First-principles data

At the r²SCAN with spin–orbit coupling level, chromium disulfide [Fd-3m] shows a spin magnetisation of 0.45 T.
According to r²SCAN with spin–orbit coupling, FeRuRhSn [F-43m] has a spin magnetisation of 0.91 T.
According to r²SCAN with spin–orbit coupling, the silver manganese vanadium sulfide Ag<sub>3</sub>Mn<sub>3</sub>VS<sub>8</sub> [R-3m] has a spin magnetisation of 0.55 T.
According to r²SCAN with spin–orbit coupling, intermetallic NbCrFe [Amm2] has a spin magnetisation of 0.12 T.
At the r²SCAN with spin–orbit coupling level, the vanadium aluminum antimonide V<sub>6</sub>AlSb [Pm-3] shows a spin magnetisation of 0.18 T.
According to r²SCAN with spin–orbit coupling, intermetallic V<sub>3</sub>Fe [Fm-3m] has a spin magnetisation of 0.17 T.
According to r²SCAN with spin–orbit coupling, the zinc manganese selenide ZnMn<sub>2</sub>Se<sub>4</sub> [Fd-3m] has a spin magnetisation of 0.62 T.
At the r²SCAN with spin–orbit coupling level, Na<sub>3</sub>Gd(CO<sub>3</sub>)<sub>3</sub> [Ama2] shows a spin magnetisation of 0.42 T.
At the r²SCAN with spin–orbit coupling level, the zirconium manganese germanide ZrMnGe [P4/nmm] shows a spin magnetisation of 0.78 T.
At the r²SCAN with spin–orbit coupling level, NbCo5 [F-43m] shows a spin magnetisation of 1.22 T.
According to r²SCAN with spin–orbit coupling, MgNbFe4 [F-43m] has a spin magnetisation of 1.03 T.
According to r²SCAN with spin–orbit coupling, the copper chromium vanadium sulfide CuCrVS<sub>4</sub> [Imma] has a spin magnetisation of 0.40 T.
At the r²SCAN with spin–orbit coupling level, intermetallic MnCuZn<sub>4</sub> [P4/mmm] shows a spin magnetisation of 0.54 T.
According to r²SCAN with spin–orbit coupling, the copper titanium telluride CuTi<sub>2</sub>Te<sub>4</sub> [Fd-3m] has a spin magnetisation of 0.07 T.
According to r²SCAN with spin–orbit coupling, the titanium manganese phosphide TiMnP [Pnma] has a spin magnetisation of 0.61 T.
At the r²SCAN with spin–orbit coupling level, Sr3EuCl8 [I4/mmm] shows a spin magnetisation of 0.24 T.
At the r²SCAN with spin–orbit coupling level, the calcium lanthanum niobium oxide CaLa<sub>2</sub>NbO<sub>6</sub> [R-3] shows a spin magnetisation of 0.08 T.
According to r²SCAN with spin–orbit coupling, intermetallic LaCo<sub>3</sub>Zn<sub>2</sub> [P6/mmm] has a spin magnetisation of 0.51 T.
According to r²SCAN with spin–orbit coupling, the palladium chromium selenide PdCr<sub>2</sub>Se<sub>4</sub> [Fd-3m] has a spin magnetisation of 0.42 T.
According to r²SCAN with spin–orbit coupling, intermetallic MgNi<sub>4</sub>Cu [F-43m] has a spin magnetisation of 0.24 T.
According to r²SCAN with spin–orbit coupling, Heusler Co<sub>2</sub>MnSn has a spin magnetisation of 1.15 T. In the lab, Co2MnSn (Fm-3m) shows a saturation magnetisation of 0.993 T (298 K, effective magnetisation, includes small anisotropy contribution; 100 nm film, ferromagnetic resonance).
According to r²SCAN with spin–orbit coupling, intermetallic Ti<sub>5</sub>VGa<sub>3</sub> [P6<sub>3</sub>/mcm] has a spin magnetisation of 0.13 T.
At the r²SCAN with spin–orbit coupling level, the strontium vanadium oxide SrVO<sub>3</sub> [Cmcm] shows a spin magnetisation of 0.13 T.
According to r²SCAN with spin–orbit coupling, Mn6ZnGe6 [P6/mmm] has a spin magnetisation of 0.91 T.